When near-interfacial V_O defect with one H atom added, a-Al$_2$O$_3$ on a-SiO$_2$ (0.6 angstroms inside the Al$_2$O$_3$ (amorphous) from interface 1) is calculated with r2SCAN (remark: one site in one model; a metastable level in HSE06; includes a wider rearrangement of the stack; the same calculation in HSE06 missed its lab check), the thermodynamic charge-state transition energy (0/-1) measured from the valence band top of amorphous Al$_2$O$_3$ is 2.96 eV.